First-principles data

## Al2HfSe5 (P21/m)
r2SCAN+rVV10 results
formation energy: -1.18 eV per atom

## monoclinic RuSr₃O₅ (C2/c, No. 15)
HSE results
formation energy: -2.29 eV per atom

## hexagonal Ga₄SrO₇ (P6₃/m, No. 176)
r2SCANh results
formation energy: -2.32 eV per atom

## tetragonal IrTh₂H₃O₂ (I4mm, No. 107)
r2SCAN+rVV10 results
formation energy: -1.89 eV per atom

## monoclinic BaYO₄B (C2/m, No. 12)
r²SCAN results
formation energy: -3.26 eV per atom

## monoclinic Ti₂ZrC (C2/m, No. 12)
r²SCAN results
formation energy: -0.45 eV per atom

## monoclinic CuBa₂Se₃ (P2₁/c, No. 14)
HSE results
formation energy: -1.58 eV per atom

## monoclinic TcRuHf₄Ba₅KO₁₈ (P2/m, No. 10)
r²SCAN results
formation energy: -3.08 eV per atom

## tetragonal WV₆Y (P4/nmm, No. 129)
r²SCAN results
formation energy: 0.12 eV per atom

## monoclinic Co₂La₂S₅ (P2₁/c, No. 14)
r2SCAN+rVV10 results
formation energy: -1.57 eV per atom

## MoCuO₄-III
r2SCAN+U results
formation energy: -1.56 eV per atom
observed: formation enthalpy -225 kcal/mol (298 K)

## rock-salt MnN (Fm-3m)
r²SCAN results
formation energy: -0.59 eV per atom

## CaMgFe4O8 (P-31m)
HSE results
formation energy: -2.03 eV per atom

## monoclinic Ni₃CoScAs₄ (Pm, No. 6)
r2SCAN+rVV10 results
formation energy: -0.50 eV per atom

## triclinic Cu₄BiO₄ (P1, No. 1)
r2SCAN+rVV10 results
formation energy: -0.76 eV per atom

## monoclinic VSb₃S₆ (P2₁/m, No. 11)
r2SCAN+rVV10 results
formation energy: -0.54 eV per atom

## MgMn4Ge3 (P4/nmm)
r²SCAN results
formation energy: -0.17 eV per atom

## tetragonal Sn₃Ba₃N₄ (P4/nmm, No. 129)
r²SCAN results
formation energy: -0.31 eV per atom

## monoclinic FeCoHoCl₇ (C2, No. 5)
r2SCAN+U+rVV10 results
formation energy: -1.72 eV per atom

## orthorhombic FeZn₃O₄ (C222, No. 21)
r2SCAN+U results
formation energy: -1.32 eV per atom

## LiPb4MnTa5S11 (R3m)
r²SCAN results
formation energy: -1.08 eV per atom

## VTlH (P21/m)
r²SCAN results
formation energy: -0.14 eV per atom

## monoclinic ThCoCl₆ (C2/c, No. 15)
r2SCAN+U+rVV10 results
formation energy: -1.95 eV per atom

## tetragonal Be₄Re₃B₄ (I4/mmm, No. 139)
r²SCAN results
formation energy: -0.07 eV per atom